DFT results

At the vdW-DF-C09 level, monoclinic Pt$_{4}$S$_{3}$Se$_{3}$Te$_{2}$ in Pm ([100] axis strained uniaxially by +3%) (remark: doubtful) shows a density of electronic states g(E) within roughly 0.4 eV on either side of the Fermi level of 0.261 states/eV per atom. According to DFT-PBE, trigonal Cd$_{3}$HgZn$_{2}$Te$_{6}$ in P3m1 (external pressure of 1.5 GPa) has a volume of 32.6 Å³/atom. According to PET-OMAD-S (machine-learned potential), hexagonal ordered Sn$_{0.5}$Ge$_{0.5}$ in P6$_{3}$/mmc has an energy relative to the P2/c phase of 46.36 meV/atom. According to PBE+D3(BJ), trigonal In$_{5}$GaSe$_{5}$S in P3m1 has a C33 of 37.23 GPa and a C44 of 11.11 GPa. According to DFT-PBE, trigonal PdAuSn$_{2}$ in P$\bar{3}$m1 ([0001] axis strained uniaxially by +2%) has a density of electronic states g(E) within roughly 0.2 eV on either side of the Fermi level of 0.352 states/eV per atom, an average v$_{F}$ of 9.546 10⁵ m/s, a strain energy per atom of 2.106 meV/atom and an axial stress under uniaxial loading (tensile positive) of 1.753 GPa. According to PBE+SOC, a 2D form of InS (using the InSe cell parameters) has an E$_{vac}$ − E$_{CBM}$ of 4.81 eV. At the DFT (LDA) level, MoO$_{3}$-II in P2$_{1}$/m ([010] axis strained uniaxially by +1.6%) (remark: without LO-TO splitting) shows a highest Γ-point phonon frequency of 1035 cm^-1. Experimentally, unstrained MoO3 (Pnma) has a highest zone-centre phonon of 1004 cm⁻¹ (298 K, b_u Mo-O stretch, infrared). At the DFT-PBE level, trigonal CdZn$_{5}$S$_{6}$ in P3m1 shows a formation energy of -0.78 eV per atom. According to GLLB-SC, MgZnSiO4 in C2/m (-1% uniaxial strain along [010]) has a computed energy gap of 6.04 eV. At the HSE06@PBE level, monoclinic ordered Sn$_{0.625}$Ge$_{0.375}$O in Cm (external pressure of 0.5 GPa) (remark: doubtful: the cell's symmetry or starting geometry may have kept it from a lower structure) shows a computed lowest direct bandgap of 2.446 eV. According to DFT-PBE, rhombohedral PdCoSe$_{2}$ in R$\bar{3}$m (ε$_{biax}$ = +2.4% in the (0001) plane) has a cell parameter a of 3.471 Å, a unit-cell parameter c of 22.15 Å, a mass density of 6.968 g/cc, an avg. NN distance r$_{NN}$ of 2.386 Å, a minimum first-shell coordination distance d$_{min}$ of Pd of 2.414 Å and a longest Pd–neighbour distance in the first coordination sphere of 2.414 Å. At the DFT-PBE level, tetragonal NaTmO$_{2}$ in I4$_{1}$/amd (ε$_{biax}$ = -1.5% in the (001) plane) shows an ε$_{zz}$ (z normal to the (001) plane) of 1.800 %. At the DFT-PBEsol level, tetragonal Ir$_{2}$Pd in I4/mmm (ε$_{biax}$ = +0.8% in the (001) plane) shows a volume of 14.4 Å³/atom. At the DFT-PBEsol level, orthorhombic Al$_{8}$As$_{7}$Bi in Pmm2 (remark: without LO-TO splitting) shows a highest Γ-point phonon frequency of 375 cm^-1. At the PET-MAD-S 1.6+D3(BJ) (machine-learned potential) level, trigonal InGa$_{5}$N$_{6}$ in P31m (ε$_{biax}$ = -2% in the (10$\bar{1}$0) plane) shows a volume of 11.6 Å³/atom. According to CHGNet 0.3.0 (machine-learned potential), triclinic Zr$_{2}$N$_{2}$O in P1 ([001] axis strained uniaxially by -3%) has a strain energy per atom of 3.777 meV/atom and an axial stress under uniaxial loading (tensile positive) of -3.126 GPa.